First-principles data

With r2SCAN+rVV10, we obtain for a 5-atom Nb cluster on bare TiN(111), ending in Ti (unreacted with the surface) (remark: this method missed its lab check; the program warned about an electronic state; the slab's magnetism may be an artefact) a relative energy of the upright or heaped isomer with respect to the flat-lying isomer of 1.02 eV.
Calculations on cluster of 5 Fe atoms on Ti(0001) (unreacted with the surface) with r2SCAN+rVV10 (remark: this method missed its lab check; a larger cell may hold a lower, longer shape; the slab's magnetism may be an artefact; its magnetic state differs between methods) yield a relative energy of the upright or heaped isomer with respect to the flat-lying isomer of 1.65 eV.
Calculations on a 4-atom Bi cluster on monolayer 1T-PtSe2 (unreacted with the surface) with r2SCAN+rVV10 (remark: this method missed its lab check) yield a relative energy of the upright or heaped isomer with respect to the flat-lying isomer of -1.36 eV.
With RPBE, we obtain for an adsorbed zinc cluster of 2 atoms on clean ZrN(100) (unreacted with the surface) (remark: the same calculation in r2SCAN+rVV10 missed its lab check; the program warned about an electronic state; the heaped form may be barely stable, or a saddle) a relative energy of the upright or heaped isomer with respect to the flat-lying isomer of 0.28 eV.
Calculations on Mg3 cluster adsorbed on the clean (-111) surface of monoclinic HfO2 (unreacted with the surface) with r2SCAN+rVV10 (remark: this method missed its lab check) yield a relative energy of the upright or heaped isomer with respect to the flat-lying isomer of 0.69 eV.
With r2SCAN+rVV10, we obtain for an In cluster with 3 atoms on θ-TaN(0001), the next N sites being fully occupied by NH (unreacted with the surface) (remark: this method missed its lab check; the program warned about an electronic state; the slab's magnetism may be an artefact; an idealized termination) a relative energy of the upright or heaped isomer with respect to the flat-lying isomer of 0.22 eV.
Calculations on an adsorbed Sb3 cluster on an α-cristobalite SiO2(101) slab with areal densities of 2.4 nm⁻² for OSi(CH3)3 and 2.4 nm⁻² for OH (unreacted with the surface) with r2SCAN+rVV10 (remark: this method missed its lab check; may include a change of the surface itself; an atom lies within the surface; the flat form isn't level) yield a relative energy of the upright or heaped isomer with respect to the flat-lying isomer of -0.11 eV.
With r2SCAN+rVV10, we obtain for Bi_6 on unpassivated Si(100) p(2×2) (buckled-dimer reconstruction) (unreacted with the surface) (remark: this method missed its lab check) a relative energy of the upright or heaped isomer with respect to the flat-lying isomer of 0.73 eV.
With r2SCAN+rVV10, we obtain for a 5-atom Zn cluster on bare GaN(10-10) (unreacted with the surface) (remark: this method missed its lab check) a relative energy of the upright or heaped isomer with respect to the flat-lying isomer of 1.13 eV.
With rev-vdW-DF2, we obtain for an adsorbed magnesium cluster of 3 atoms on clean GaAs(110) (unreacted with the surface) (remark: the same calculation in r2SCAN+rVV10 missed its lab check; may include a change of the surface itself; the flat form isn't level) a relative energy of the upright or heaped isomer with respect to the flat-lying isomer of 1.46 eV.
With RPBE, we obtain for an adsorbed iron cluster of 4 atoms on clean RuAl(110) (unreacted with the surface) (remark: the same calculation in r2SCAN+rVV10 missed its lab check) a relative energy of the upright or heaped isomer with respect to the flat-lying isomer of 1.12 eV.
Calculations on a 5-atom Nb cluster on bare TaC(100) (unreacted with the surface) with r2SCAN+rVV10 (remark: this method missed its lab check) yield a relative energy of the upright or heaped isomer with respect to the flat-lying isomer of -0.01 eV.
With GGA-PBEsol, we obtain for 6-atom Sn cluster on a free-standing MoS2 monolayer with 1/16 of the top-layer S atoms removed (unreacted with the surface) (remark: the same calculation in r2SCAN+rVV10 missed its lab check; the flat form isn't level) a relative energy of the upright or heaped isomer with respect to the flat-lying isomer of -0.99 eV.
Calculations on Sn_6 on one layer of hexagonal BN (h-BN) (unreacted with the surface) with GGA-PBEsol (remark: the same calculation in r2SCAN+rVV10 missed its lab check) yield a relative energy of the upright or heaped isomer with respect to the flat-lying isomer of -1.61 eV.